DFT results

Within HSE06 ΔSCF on r2SCAN+rVV10 geometries, a Sn atom (in C8H21N2Sn; bonded to 2 N and C, and to 2 O of the surface) of the adsorbed product of the step O-H* + Sn(tBu)(NMe2)3 → O-Sn(tBu)(NMe2)2* + HNMe2 on hydroxylated wurtzite ZnO(0001), with 5.6 bridging OH per nm² (coverage 0.92 per nm²) (remark: its lab check passed, but had no case like this; the slab has an unscreened polarization field; the slab's own field lowers the top's lines by roughly 0.2 eV against the substrate's; its calibration, in a metal, may not carry over; the product may have lower forms) is found to have a core-level Sn 3d5/2 binding energy (from the vacuum level of the adsorbate-free surface, calibrated to one measured line) of 489.27 eV.
Within HSE06 ΔSCF on r2SCAN+rVV10 geometries, a surface Sn atom (bonded to 5 O, and to O of the adsorbate; 1.9 Å below the adsorbate-free surface's top heavy atom) beside the adsorbed product of the step OH* + AcOH → OAc* + H2O on hydroxylated rutile SnO2(110) with surface densities of 4.7 terminal and 4.7 bridging OH per nm² (coverage 0.78 per nm²) (remark: its lab check passed, but had no case like this; its calibration, in a metal, may not carry over; the product may have lower forms) is found to have a core-level Sn 3d5/2 binding energy (from the vacuum level of the adsorbate-free surface, calibrated to one measured line) of 492.52 eV.